Simulation summary

* Th-Be compound ThBe13 (Fm-3c, No. 226): r²SCAN zz component of the Th electric-field-gradient tensor in its principal axis system 0.00 ×10²¹ V/m²